DFT results

We ran r2SCAN on a Ga atom (bonded to 4 O at 1.80 to 1.94 Å) in a-InGaZnO<sub>4</sub> (low density, 4.75 g/cc) (undefected host, quenched structure no. 2) (remark: such values missed their lab check; a learned potential made the glass) and found that its ⁷¹Ga QCC (C_Q) is -19.3 MHz and its electric-field-gradient (EFG) asymmetry η is 0.74.

When a Ga atom (bonded to 4 O; 2.68 Å from the defect) at interstitial H (charge +1; as a hydroxyl; nearest metals Ga at 2.4 Å, Ga at 2.4 Å, Ga at 2.7 Å, Ga at 2.7 Å and Ga at 2.7 Å) in amorphous Ga2O3 is calculated with LAK on r²SCAN geometries (remark: such values missed their lab check; a learned potential made the glass), the ⁷¹Ga QCC (C_Q) is -11.9 MHz.